Simulation summary

Compound	Symmetry	Case	Functional	Remark	Result
Ru	P63/mmc	randomly placed interstitial C atoms, 6.2 per 100 lattice sites, atoms at rest, averaged over directions	PBEsol + Kubo-Greenwood	not checked against measurements	residual resistivity 22.7 μΩ cm; residual resistivity per defect concentration 3.6 μΩ cm per % of sites
SnO2 (P42/mnm) with P on 6.25% of the Sn sites (1.7×10²¹ cm⁻³)	-	periodic array of neutral dopants, at the undoped r2SCAN lattice, no spin-orbit coupling	r2SCAN meta-GGA	the same calculation in HSE06 missed its lab check	calculated change in the band gap (undoped host with as many electrons in jellium) -0.012 eV; rise of the absorption edge (undoped host with as many electrons in jellium) 1.813 eV; optical effective mass (undoped host with as many electrons in jellium) 0.453 m_e; unscreened plasma energy (undoped host with as many electrons in jellium) 2.29 eV
amorphous oxide of Ga and Zn in the atomic ratio 1:2	-	metal with a share of the trapped electrons at an O vacancy holding one H (charge -1; with two electrons trapped on metals)	LAK ΔSCF on r2SCAN geometries	not checked against measurements; a learned potential made the glass; some sites include a lasting rearrangement of the glass; most sites are probably less stable than at charge +1	scatter (1σ) of the core-level Ga 2p binding-energy shift (over 4 sites where that is Ga) 0.23 eV
Pt	-	Ge on a lattice site (GePt)	DFT (PBEsol)	this method missed its lab check	change in formation energy at a hydrostatic volume change of -1.5% -12 meV; change in formation energy at a hydrostatic volume change of +1.5% 7 meV; change in formation energy at -2% biaxial strain in the (111) plane -28 meV; change in formation energy at +2% biaxial strain in the (111) plane -8 meV; change in formation energy at -1% strain under uniaxial stress along [100] -5 meV; change in formation energy at +1% strain under uniaxial stress along [100] -3 meV
delta′-NbN	P63/mmc	r2SCAN structure	r2SCAN+SOC	-	ballistic conductance per area (across the (0001) plane) 0.336 ×10¹⁵ S/m²; ballistic conductance per area (across the (10-10) plane) 0.266 ×10¹⁵ S/m²; ballistic conductance per area (across the (11-20) plane) 0.274 ×10¹⁵ S/m²; ballistic conductance per area (across the (10-11) plane) 0.290 ×10¹⁵ S/m²
HfSiO₄ (amorphous)	-	one N2 molecule, at one cell's lowest site, centred 2.97 Å from the nearest atom of the undisturbed glass, closest contact N to Hf 2.65 Å, at rest	r2SCAN+rVV10	a learned potential made the glass	Bader charge of the molecule -0.01 e; bond length in the molecule 1.111 Å; largest displacement of an atom of the glass 0.24 Å; strain energy of the glass 0.10 eV
gaseous CoF2Cl	-	name: chlorodifluorocobalt	ωB97X-D3(BJ)	-	harmonic wavenumber (mode 1 of 6 in ascending order) 129 cm-1; harmonic wavenumber (mode 2 of 6 in ascending order) 147 cm-1; harmonic wavenumber (mode 3 of 6 in ascending order) 162 cm-1; harmonic wavenumber (mode 4 of 6 in ascending order) 445 cm-1; harmonic wavenumber (mode 5 of 6 in ascending order) 690 cm-1; harmonic wavenumber (mode 6 of 6 in ascending order) 743 cm-1
amorphous In-Ga-Zn oxide (In:Ga:Zn = 1:3:6)	-	O atom (of a hydroxyl; neighbours Ga at 1.89 Å (which has 4 O), Zn at 2.00 Å (4 O); H at 0.969 Å; 0.97 Å from the defect) at interstitial H (charge +1; as a hydroxyl; nearest metals Ga at 2.4 Å, Zn at 2.4 Å, Ga at 2.6 Å, In at 2.9 Å and Ga at 3.1 Å)	HSE06 ΔSCF on r2SCAN geometries	a learned potential made the glass; without the cell's charged background, about 0.2 eV higher per unit of positive charge	core-level O 1s binding-energy shift (relative to its element's mean in the defect-free film) 1.65 eV
3C polytype of SiC (F-43m) in which antimony substitutes for 1.56% of the silicon atoms (7.6×10²⁰ dopants per cm³)	-	periodic array of neutral dopants, at the undoped r2SCAN lattice, no spin-orbit coupling	r2SCAN meta-GGA	not checked against measurements	Fermi level above the conduction band edge (undoped host with as many electrons in jellium) 0.422 eV
Ge	Fd3̄m, no. 227	ordered alloy formed by replacing 1 out of every 16 Ge atoms with Pb, neutral Ge15Pb cell of symmetry F-43m, in tension along [111], other stresses relaxed	r2SCAN meta-GGA	not checked against measurements; earlier instabilities weren't tested	ideal tensile strength (first peak of the true stress) 12.3 GPa; engineering tensile strain at the peak stress 16.5 %; change in the ideal tensile strength from the pure host's -15.8 %
layered hexagonal Al₀.₆₇Sc₀.₃₃N doped with 8.33 cat% La, held flat	-	clamped to the wurtzite phase's (0001) plane at 0% biaxial strain, one quasi-random Al28Sc16La4N48 cell	r2SCAN meta-GGA	not checked against measurements	energy relative to the wurtzite film 311.1 meV per formula unit
amorphous Al2O3 with 7.2 OH per nm²	-	reaction [C6H4N3]* + Mo(CO)6 → [C6H4N3]Mo(CO)5* + CO at a full inhibitor layer of benzotriazole (bound by benzotriazole + OH* → C6H4N3* + H2O; 3.6 per nm²), less one molecule per cell,, 1.11 nm² cell, gas at 10 Pa	transition-state theory on HSE06-D3(BJ)//r2SCAN+rVV10	not checked against measurements; an unconfirmed saddle; one patch of a glass that a learned potential made; the slab has a lower form; with estimated vibrations	log10 of the net rate per site in s⁻¹, ignoring competing reactions (150 °C) -9.9; log10 of the net rate per site in s⁻¹, ignoring competing reactions (250 °C) -8.0; log10 of the net rate per site in s⁻¹, ignoring competing reactions (350 °C) -6.7
the gas-phase ligand exchange Mo(N(CH3)2)4 + SiH2Cl2 → Mo(N(CH3)2)3Cl + SiH2ClN(CH3)2	-	-	transition-state theory with Eckart tunneling on PW6B95-D3(BJ)//ωB97X-D3(BJ)	not checked against measurements	log10 of the rate constant in cm³ molecule⁻¹ s⁻¹ (100 °C, high-pressure limit) -18.5; log10 of the rate constant in cm³ molecule⁻¹ s⁻¹ (200 °C, high-pressure limit) -17.8; log10 of the rate constant in cm³ molecule⁻¹ s⁻¹ (300 °C, high-pressure limit) -17.4; log10 of the rate constant in cm³ molecule⁻¹ s⁻¹ (400 °C, high-pressure limit) -17.0
reaction Ti(CH3)Cp2* → TiCp2* + CH3* on Al-terminated Al3Ti(110)	-	-	harmonic transition-state theory on r2SCAN+rVV10//rev-vdW-DF2	the same calculation in rev-vdW-DF2 missed its lab check on barriers; only an estimate, as no saddle converged	log10 of the forward rate constant in s⁻¹ (200 °C) 11.8; log10 of the forward rate constant in s⁻¹ (300 °C) 12.0; log10 of the forward rate constant in s⁻¹ (400 °C) 12.1
e + SiHF₃ → H + SiF₃+ + 2e (dissociative ionization, gas phase)	-	-	r2SCAN-D4//ωB97X-D3(BJ)	not checked against measurements	thermochemical threshold energy at 0 K 13.29 eV
gas-phase reaction e + MoO₂I₂ → MoOI₂ + O⁺ + 2e	-	-	B2GP-PLYP-D3(BJ)//ωB97X-D3(BJ)	not checked against measurements	thermochemical threshold energy at 0 K 20.07 eV
single Cl atom adsorbed on monolayer WSe₂	-	-	transition-state theory on HSE06//r2SCAN+rVV10	the same calculation in r2SCAN+rVV10 missed its lab check on barriers; the prefactor is assumed, and may be tenfold off	rate per path of hopping in the easiest direction (25 °C) 8e+08 s⁻¹; rate per path of hopping in the easiest direction (100 °C) 6.1e+09 s⁻¹; rate per path of hopping in the easiest direction (250 °C) 6.6e+10 s⁻¹; rate per path of hopping in the easiest direction (400 °C) 2.7e+11 s⁻¹
aqueous conversion of [CeCl(OH)(H2O)6]⁺ (dodecahedral, doublet) to [CeCl(OH)(H2O)5]⁺ (pentagonal bipyramidal, doublet)	-	balanced by liquid water	r2SCAN-D4/SMD//B3LYP-D4 with no outer waters	not checked against measurements; Ce's f orbital was held fixed, which can move it by several kJ/mol	standard Gibbs energy change at 25 °C 4.4 kJ/mol
Mo2N	I41/amd	free-standing 0.8 nm diameter [100] nanowire, 18 atoms per repeat, as Mo12N6	PBEsol on rescaled r2SCAN geometries	partly reconstructed from the ideal cut	density of states at the Fermi level 0.501 states/(eV atom)
N substituting for Te in free-standing monolayer GaTe	-	-	rev-vdW-DF2	not checked against measurements	formation energy when neutral (from N2 gas and solid Te) 1.77 eV
In + Ta system (two neutral atoms in free space)	-	lowest electronic state found, relative to the separate atoms	scalar-relativistic CCSD(T)	not checked against measurements; lacks spin-orbit coupling, which matters here	interaction energy (1.8 Å apart) 9.595 eV; interaction energy (2 Å apart) 3.384 eV; interaction energy (2.2 Å apart) 0.620 eV; interaction energy (2.4 Å apart) -0.830 eV; interaction energy (2.6 Å apart) -1.461 eV
the reaction WO2(C2H5)Cl* → WO2(C2H4)Cl* + H* on W(110)	-	-	rev-vdW-DF2	-	C-H distance in the transition state (breaking bond) 1.58 Å; magnitude of the transition state's imaginary frequency (rigid slab) 1097 cm-1; net Bader charge on the adsorbate in the transition state -2.23 e; zero-point correction to the forward barrier -0.20 eV
hydroxylated monoclinic ZrO₂ (1̄11) surface with a bridging OH density of 4.5 nm⁻²	-	pyridine adsorbed, 1.33 nm² cell	r2SCAN+rVV10	includes a rearrangement of the surface	change in the cell's dipole moment on adsorption (positive if its positive end points outward) 0.53 e Å; zero-point correction to the adsorption energy 0.06 eV; harmonic entropy of adsorption (250 °C, 1 bar) -168 J/(mol K)
substitutional C on the Si site at the Si-terminated CoSi₂(111)/β-Si₃N₄(0001) coincidence interface	-	substituting for Si 2.3 Å from the interface plane, one solute atom per 0.49 nm², matched at 4:1 surface cells, rotated by 0°, Si3N4 strained by -1.2% and -1.2%	r2SCAN meta-GGA	not checked against measurements; an idealized interface, with no sites tried inside the Si3N4	segregation energy from a substitutional site in bulk CoSi2 (negative if bound) -0.88 eV